Relaxed structures from a DFT study of an N vacancy near the interface of amorphous Al2O3 on amorphous Si3N4

They can include metastable forms and reference structures, such as a clean host or a free molecule. Learned potentials proposed many of the starting structures, and made any amorphous part.

A periodic cell (Al104N143O156Si108, net moment 1 μB), relaxed in HSE06:
511
Lattice="11 11 0 -11 11 0 0 0 22.616" pbc="T T T"
Si 0.485 5.983 0.072
Si 0.885 17.188 0.144
Si -5.158 12.13 0.225
Si 5.865 12.161 0.224
N -4.418 13.686 0.209
N 6.666 13.694 0.219
O 0.118 15.732 0.235
N 4.506 4.865 0.281
N 4.553 15.841 0.27
N -0.239 1.937 0.417
N 0.11 10.251 0.443
N -0.258 12.932 0.414
N 0.127 21.23 0.445
O 0.175 7.599 0.492
O 0.025 18.513 0.507
Si -0.829 8.867 0.714
Si -0.852 19.877 0.726
N 2.315 3.204 0.784
Al -8.995 9.889 0.753
Al 1.968 9.867 0.753
N 2.301 14.218 0.777
Si -5.015 15.202 0.755
Si 6.033 15.209 0.756
Al -2.159 2.381 0.96
Al -2.182 13.369 0.967
O -2.391 11.573 1.104
O 8.63 11.57 1.113
Si -7.816 12.72 1.076
Si 3.178 12.733 1.068
O 2.167 5.958 1.17
N 2.214 17.022 1.168
Si 3.162 4.575 1.289
N -9.022 11.601 1.341
N 1.977 11.599 1.319
Si 3.171 15.609 1.272
Si 3.239 7.291 1.392
N -4.08 9.128 1.397
N 6.911 9.144 1.377
Si 3.313 18.309 1.407
Si 0.308 0.658 1.513
Si 0.309 11.659 1.512
N -2.244 6.067 1.692
N -2.252 17.046 1.682
N -4.92 11.574 1.806
N 6.093 11.597 1.807
N 2.419 8.627 2.035
N -8.515 8.67 2.021
Si -3.488 10.704 1.987
Si 7.515 10.713 1.981
N -4.56 4.665 2.344
N -1.477 8.987 2.265
N -4.585 15.662 2.336
N -1.471 19.956 2.287
N -6.304 6.996 2.392
N 4.642 6.991 2.353
Si -5.148 8.348 2.529
Si 5.809 8.363 2.479
N -6.945 12.877 2.55
N 4.038 12.869 2.549
Si -2.368 7.518 2.634
Si -2.414 18.513 2.616
N -2.153 3.179 2.683
Si -2.849 4.755 2.67
N -2.175 14.16 2.679
Si -2.868 15.735 2.673
N 3.66 4.498 2.971
Si -6.101 11.398 3.046
Si 4.9 11.406 3.026
N 3.687 15.481 2.966
N -0.072 0.311 3.147
N -6.175 9.59 3.116
N 4.776 9.603 3.056
N -0.08 11.331 3.145
Si 5.097 5.473 3.168
Si 5.107 16.456 3.168
N 7.014 7.504 3.322
N -3.924 7.5 3.369
Si 3.148 9.292 3.449
Si -7.814 9.29 3.455
Si -1.294 10.131 3.587
Si 9.705 10.12 3.592
N -2.902 10.78 3.636
N 8.098 10.775 3.634
Si -7.632 13.933 3.716
Si 3.367 13.939 3.713
N -8.144 10.954 3.895
N 2.815 10.951 3.892
N 1.683 2.511 3.969
Si -9.663 11.837 4.05
N 1.676 13.529 3.968
N 0.359 4.944 4.123
N -1.552 7.217 4.067
Si 1.318 11.857 4.064
N 0.33 15.97 4.149
N -1.716 18.184 4.117
Si -2.139 3.115 4.436
Si -2.145 14.1 4.437
N -2.573 4.972 4.457
N -5.383 11.718 4.548
N 5.607 11.701 4.541
N -2.591 15.934 4.46
Si -0.859 5.83 4.696
Si -3.756 6.442 4.717
Si -0.911 16.825 4.717
Si -3.733 17.479 4.689
N -5.297 5.642 4.789
N -5.295 16.668 4.777
Si 0.709 3.581 4.97
Si -3.778 11.435 4.974
Si 7.218 11.441 4.964
Si 0.699 14.598 4.972
N -8.242 8.801 5.112
N 2.753 8.804 5.115
N -0.958 9.508 5.164
N -0.957 20.488 5.159
N -3.313 13.182 5.295
N 7.68 13.194 5.284
N -6.972 13.797 5.341
N 4.021 13.789 5.341
N -0.765 2.808 5.494
N -0.764 13.801 5.491
Si -1.674 7.985 5.608
Si -8.271 10.497 5.589
Si 2.71 10.503 5.587
N -9.826 11.24 5.677
N 1.161 11.259 5.692
Si -1.727 19.004 5.661
Si -6.102 12.396 5.895
Si 4.89 12.387 5.889
N -3.369 7.469 6.017
N -3.424 18.486 6.027
N -0.739 6.692 6.215
N -0.77 17.704 6.222
N -3.79 10.309 6.342
N 7.208 10.319 6.339
Si -0.113 21.414 6.345
Si 5.212 5.542 6.405
Si -0.122 10.425 6.359
Si 5.2 16.528 6.414
N 1.501 3.737 6.505
Si 2.953 7.842 6.484
N 1.495 14.737 6.508
Si 2.951 18.835 6.478
N -7.181 11.287 6.616
N 3.81 11.283 6.614
Si 3.172 3.451 6.687
N -6.375 7.237 6.718
N 4.628 7.249 6.725
Si 3.164 14.441 6.687
Si -3.816 13.909 6.806
Si 7.178 13.905 6.803
N 3.796 4.965 7.042
N 9.75 11.509 7.033
N 3.785 15.955 7.046
Si -3.817 8.672 7.091
Si 7.15 8.689 7.1
N -1.259 11.513 7.051
Si -0.959 2.175 7.162
N 1.85 6.739 7.237
N -4.95 12.646 7.181
N 6.045 12.641 7.174
Si -0.961 13.176 7.165
N 1.842 17.735 7.23
N -4.715 15.386 7.252
N 6.28 15.38 7.256
Si -2.633 10.698 7.541
Si 8.376 10.698 7.529
Si 0.172 6.509 7.577
N 8.797 8.99 7.633
N 0.451 9.428 7.624
Si 0.163 17.51 7.572
N 0.451 20.424 7.618
N -2.207 9.001 7.667
N -2.378 2.878 7.815
N -7.809 8.984 7.832
N 3.19 8.988 7.841
N -2.374 13.889 7.819
Si 0.882 3.928 8.128
N -7.506 13.53 8.118
N 3.49 13.526 8.12
Si 0.879 14.928 8.132
Si 2.944 5.84 8.238
Si -6.443 8 8.237
Si 4.553 8.005 8.247
Si -7.47 11.837 8.213
Si 3.527 11.833 8.214
Si 2.935 16.839 8.236
N 0.258 2.383 8.464
N -0.302 5.073 8.469
N 0.257 13.385 8.469
N -0.306 16.075 8.468
N -4.819 8.432 8.56
N 6.173 8.449 8.576
Si -0.834 8.862 8.62
Si -9.171 9.652 8.627
Si 1.827 9.654 8.634
Si -0.835 19.86 8.611
N -8.95 11.321 8.814
N 2.048 11.323 8.822
Si -4.735 12.12 8.818
Si 6.265 12.111 8.811
N -0.322 7.367 8.976
N -3.388 11.048 9.045
N 7.617 11.039 9.034
Si -4.963 15.072 9.023
Si 6.035 15.063 9.026
N -0.324 18.367 8.975
N 2.153 4.601 9.064
N 2.149 15.601 9.069
N 3.824 6.887 9.393
N -6.229 11.487 9.37
N 4.772 11.48 9.368
N 3.821 17.884 9.385
Si -2.71 3.248 9.473
Si -2.71 14.256 9.476
Si 3.263 3.43 9.587
N -3.501 4.813 9.581
N 6.703 13.549 9.56
N -4.297 13.559 9.564
Si 3.261 14.43 9.588
N -3.5 15.822 9.582
Si 1.186 1.537 9.671
Si 1.186 12.54 9.677
Si -0.413 6.027 9.952
N -1.083 9.794 9.974
N -6.333 15.312 9.998
N 4.667 15.308 10.001
Si -0.414 17.03 9.952
N -1.09 20.794 9.961
Si -4.808 8.444 10.294
Si 6.187 8.449 10.309
N 1.607 9.152 10.268
N 1.605 20.15 10.26
Si -2.615 10.334 10.43
Si 8.383 10.335 10.43
N 2.337 2.45 10.624
N 2.339 13.452 10.629
Al -7.931 8.121 10.694
Al 3.067 8.122 10.703
N -1.651 3.078 10.812
O -4.701 6.753 10.842
O 6.299 6.758 10.848
N -6.3 9.108 10.842
N -1.652 14.082 10.817
Si -3.337 5.741 10.901
O -1.783 6.171 10.924
N 4.697 9.112 10.861
Si -6.417 10.854 10.938
Si 4.583 10.858 10.942
Si -3.335 16.747 10.904
O -1.782 17.18 10.925
Si 0.297 21.049 10.946
N 0.272 0.836 10.964
Al 4.569 5.811 11.037
Si 0.301 10.055 10.954
N 0.272 11.842 10.971
Al 4.567 16.811 11.033
O 0.719 5.913 11.069
O 0.717 16.914 11.07
N -3.524 9.054 11.198
N 7.475 9.059 11.207
Si -1.158 1.606 11.557
Si -1.161 12.609 11.56
N -2.348 11.443 11.663
N 8.651 11.444 11.661
O 3.437 6.903 11.947
O -7.742 11.111 11.922
O 3.26 11.118 11.93
O 3.435 17.904 11.941
N -5.321 11.433 12.118
N 5.68 11.437 12.123
Al -8.349 12.761 12.305
Al 2.654 12.769 12.311
Al -1.768 4.017 12.409
O -3.337 4.981 12.439
O -0.009 9.598 12.428
Al -1.767 15.017 12.416
O -3.333 15.987 12.444
O -0.024 20.586 12.415
O 4.964 5.175 12.806
Al 0.941 5.803 12.768
O 4.961 16.183 12.808
Al 0.944 16.803 12.769
Al -3.644 11.311 12.883
Al 7.358 11.308 12.887
Al -3.694 8.467 12.975
Al 7.303 8.468 12.985
O -7.011 13.768 13.082
O 3.993 13.772 13.093
O -1.177 2.334 13.173
O -1.185 13.334 13.176
O 1.985 4.443 13.35
O -0.435 4.714 13.258
O -0.43 15.711 13.262
Al -6.254 10.234 13.384
Al 4.741 10.238 13.386
Al -5.656 12.75 13.428
Al 5.348 12.753 13.436
O 1.992 15.448 13.358
Al -6.693 7.248 13.471
O -4.83 7.244 13.476
O 6.165 7.245 13.48
Al 4.302 7.256 13.477
O 1.43 1.704 13.705
O 1.136 7.196 13.709
Al -1.063 9.726 13.718
O 1.432 12.711 13.71
O 1.13 18.194 13.715
Al -1.062 20.721 13.717
Al -4.505 5.496 13.821
O -2.119 8.271 13.803
Al -4.508 16.497 13.822
O -2.123 19.271 13.816
Al 0.622 3.36 13.906
Al 3.679 4.407 13.934
O -7.064 8.856 13.906
O 3.931 8.862 13.915
O -4.379 9.854 13.889
O 6.618 9.854 13.898
O -3.922 12.778 13.919
O 7.084 12.776 13.923
Al 0.631 14.367 13.919
Al 3.685 15.41 13.947
O -2.255 10.913 14.244
O 8.745 10.908 14.247
O -6.521 11.579 14.476
O 4.485 11.581 14.484
O 3.818 6.17 14.784
Al -2.199 12.717 14.832
Al 8.801 12.709 14.838
O 3.818 17.171 14.785
O 0.278 9.861 14.892
O 0.282 20.86 14.885
Al 0.884 8.197 15.022
Al -10.002 11.534 15.048
Al 0.999 11.535 15.047
Al 0.887 19.196 15.028
O -3.135 5.972 15.087
O -3.138 16.978 15.095
O -5.036 15.289 15.158
O 5.96 15.286 15.157
Al -2.181 7.425 15.402
Al -2.182 18.427 15.415
O -2.253 3.417 15.489
Al -3.528 10.27 15.549
O -2.251 14.427 15.486
Al 7.469 10.262 15.561
O -0.501 1.249 15.709
O 0.551 3.558 15.68
O 3.391 3.683 15.653
O -0.496 12.261 15.705
O 0.557 14.57 15.694
O 3.393 14.688 15.671
O -0.472 7.393 15.955
O -0.471 18.4 15.968
O -8.664 11.127 16.107
O 2.336 11.126 16.106
Al -3.528 4.571 16.186
Al 3.096 6.759 16.245
O 2.199 8.279 16.198
Al -6.74 11.258 16.196
Al 4.258 11.256 16.201
Al -3.528 15.578 16.19
Al 3.105 17.763 16.249
O 2.204 19.282 16.201
O -2.892 8.78 16.322
O 8.102 8.773 16.346
O -4.967 10.689 16.439
O -2.834 11.871 16.42
O 8.164 11.86 16.427
O 6.031 10.684 16.453
Al -6.047 14.465 16.494
Al 4.957 14.463 16.512
Al -0.931 3.564 16.646
O 1.744 5.678 16.576
Al -0.934 14.576 16.646
O 1.751 16.686 16.595
Al 1.972 3.928 16.676
Al 1.976 14.936 16.696
O -6.11 12.763 16.871
O 4.886 12.759 16.884
Al 0.164 6.288 17.183
Al 0.165 17.288 17.19
O -1.22 5.181 17.328
Al -8.672 9.722 17.27
Al 2.325 9.719 17.265
Al -4.38 12.301 17.283
Al 6.619 12.299 17.294
O -1.223 16.189 17.335
Al -1.084 11.816 17.354
Al 9.909 11.798 17.36
O -4.17 14.188 17.352
O 6.821 14.186 17.354
O -4.198 5.667 17.571
O -7.018 10.117 17.59
O 3.976 10.114 17.595
O -4.215 16.673 17.58
O 4.133 6.817 17.666
O 4.155 17.812 17.659
O -1.406 2.481 17.964
O -1.409 13.493 17.964
O -1.442 10.204 18.054
O 9.542 10.192 18.087
O -6.442 15.147 18.088
O 4.559 15.147 18.108
Al -5.148 6.966 18.235
Al 5.828 6.965 18.25
Al -2.79 8.962 18.207
Al 8.192 8.955 18.241
O 1.505 3.405 18.293
O -4.635 8.604 18.295
O 6.352 8.601 18.32
O 1.497 14.427 18.318
O 0.479 0.792 18.352
O 0.483 11.814 18.362
O 1.321 9.268 18.591
Al -5.58 10.098 18.63
Al 5.411 10.102 18.64
O 1.332 20.262 18.6
Al -4.688 15.305 18.735
Al 6.314 15.314 18.748
O 0.831 6.433 18.791
O -2.009 7.452 18.773
O -4.294 11.387 18.836
O 6.712 11.383 18.848
O 0.81 17.434 18.806
O -2.042 18.444 18.839
Al -1.835 5.773 19.345
Al 3.624 6.229 19.305
Al -0.03 10.293 19.278
Al 3.665 17.221 19.305
Al -0.02 21.287 19.3
Al 1.478 1.896 19.408
Al 1.482 12.915 19.424
Al -1.828 16.77 19.395
Al -1.778 3.149 19.523
Al -1.794 14.152 19.524
O -3.081 4.456 19.593
Al -6.989 14.363 19.641
O -3.092 15.464 19.607
O -0.665 4.481 19.749
O -7.732 12.78 19.692
O 3.27 12.799 19.707
Al 4.03 14.373 19.678
O -5.625 6.163 19.842
Al 1.239 7.812 19.848
O -0.664 15.473 19.77
Al 1.094 4.771 19.916
O 5.33 6.187 19.863
Al 1.098 15.803 19.915
Al 1.27 18.815 19.858
O 2.939 4.779 19.968
O 3.034 7.72 20.008
O 2.947 15.791 19.982
O 3.082 18.719 19.996
O -2.994 9.449 20.072
O 7.975 9.435 20.127
O -6.478 10.155 20.158
O 4.505 10.154 20.165
O -5.306 14.43 20.189
O 5.717 14.431 20.208
Al -3.1 11.288 20.298
Al 7.908 11.3 20.314
O -0.148 8.782 20.396
O -2.886 13.086 20.368
O 8.139 13.097 20.39
O -0.139 19.772 20.406
O 9.793 11.25 20.468
O -1.207 11.264 20.453
Al -1.8 8.189 20.585
Al -1.787 19.179 20.621
O -9.597 11.492 20.681
O 1.409 11.526 20.702
O 1.031 3.097 20.874
O 1.038 14.142 20.916
O -1.996 6.474 21.024
Al -7.673 11.333 20.958
Al 3.335 11.354 20.976
O -1.932 17.447 21.099
O 1.066 6.202 21.163
Al -6.89 8.698 21.177
Al 4.061 8.698 21.185
Al -3.787 14.405 21.224
Al 7.262 14.453 21.232
O 1.134 17.305 21.151
O -5.072 8.099 21.474
O 5.843 8.105 21.541
Al -0.051 0.533 21.706
Al -0.06 11.521 21.7
O -4.238 11.057 21.797
O 6.76 11.077 21.796
Al -5.641 6.337 21.852
Al 5.292 6.336 21.85
O -8.12 9.757 21.89
O 2.887 9.785 21.918
O -4.127 5.261 22.215
Al -3.922 9.233 22.193
Al 7.059 9.25 22.162
O -4.187 16.273 22.215
O -2.122 3.778 22.301
O -2.11 8.753 22.287
O -2.229 14.743 22.295
O -2.125 19.767 22.301
N -6.806 12.182 22.404
N 4.215 12.223 22.404
Al -2.185 5.54 22.537
O -7.063 7.444 22.49
O 3.79 7.391 22.464
Al -2.31 16.495 22.542
Si 0.809 3.332 22.557
Si 0.801 14.254 22.573
